Computed values

We ran LDA on a (100)-oriented surface of ferroelectric orthorhombic hafnia (slab thickness = 5.3 Å) and found that its E_vac − E_CBM is 3.5 eV. In the lab, HfO2 (phase not stated) shows an electron affinity of 2.7 eV.
We ran PET-OMat-S (machine-learned potential) on LiCo3Fe3Si3Ge (space group R3m) and found that its arithmetic mean of the Voigt and Reuss shear moduli is 78.53 GPa, its VRH Young's modulus is 204.0 GPa, its c11 is 297.6 GPa, its c12 is 131.4 GPa, its c13 is 83.03 GPa and its c33 is 332.3 GPa.
When a neutral silicon antisite on the germanium site (next to 4 Ge) in ordered Ge0.4Si0.6 (space group Cm) (30-atom simulation cell, Si-rich chemical potentials) is calculated with GGA-PBE (remark: doubtful: it includes the strain energy of another functional's geometry), the E_f is 0.0 eV.
We ran SCAN on a sheet of In5GaTeSe5 (remark: doubtful: it includes the strain energy of another functional's geometry) and found that its heat of formation is -0.6 eV per atom.
When a (11-20)-oriented surface of MoSiC2 (space group P63mc) (slab thickness = 7.7 Å) is calculated with GGA-PBEsol, the average DOS within approximately ±0.2 eV of the Fermi level is 0.512 states/eV per atom.
We ran PW91 on a neutral copper interstitial in NaInSe2 (space group R-3m) (supercell size: 28 atoms, reference: pure elements) (remark: doubtful: it includes the strain energy of another functional's geometry) and found that its E_f is 1.2 eV.
We ran GGA-PBEsol on a (10-10)-oriented surface of Ta2NbC3 (space group P-3m1) (slab thickness = 5.4 Å) and found that its average nearest-neighbour interatomic distance is 2.040 Å, its distance between the top and bottom atomic planes of the slab is 4.290 Å and its shortest nearest-neighbor distance is 2.008 Å.
When ordered Ba0.5Sr0.5TiO3 (space group Cm) is calculated with HSE, the theoretical largest eigenvalue gap in the neighborhood of the Fermi level is 3.782 eV and the theoretical E_gap (HOMO-LUMO) is 3.782 eV. In the lab, Ba0.5Sr0.5TiO3 (alloy, Pm-3m) shows an optical gap of 3.05 eV (film, spin-coated at 5500 rpm on Si(100), annealed 850 C, reflectance Tauc plot).
When Sn substituting for Al in Al2Cu (space group P-3m1) (1 in 18) is calculated with optB88-vdW (remark: doubtful: it includes the strain energy of another functional's geometry), the substitution energy E_sub is 1.2 eV.
We ran HSEsol on a sheet of Pb4SO3 and found that its ionization potential (IP) is 4.8 eV.
When a sheet of GeSb2S2Te2 is calculated with LDA (remark: doubtful), the ionization potential (IP) is 5.1 eV.
We ran LDA on the neutral magnesium self-interstitial in MgZn2O3 (space group P3m1) (in-plane biaxial strain of +0.75%, (0001) orientation (pseudocubic {111}), 24-atom simulation cell, elemental phases as reference) (remark: doubtful: it includes the strain energy of another functional's geometry) and found that its E_f is 0.6 eV.
We ran mBJ on a neutral tantalum vacancy defect in ferroelectric lithium tantalate (space group R3c) (40 atoms per supercell) (remark: doubtful) and found that its theoretical largest eigenvalue gap in the neighborhood of the Fermi level is 2.882 eV. As measured, undoped LiTaO3 (R3c) has a band gap of 4.7 eV.
We ran PBE+D3 on a (001)-oriented surface of ordered Ge0.5Sn0.5O2 (space group P21/c) (slab thickness = 7.7 Å) and found that its theoretical bandgap energy is 1.2 eV.
We ran MACE-MPA-0 (machine-learned potential) on InAl3O6 (space group R3) and found that its arithmetic mean of the Voigt and Reuss shear moduli is 109.0 GPa, its VRH Young's modulus is 277.3 GPa, its c11 is 382.7 GPa, its c12 is 153.5 GPa, its c13 is 105.4 GPa and its c33 is 338.7 GPa.
When Ga2LaYO6 (space group R32) is calculated with MACE-MPA-0 (machine-learned potential), the V/N is 12 A^3/atom.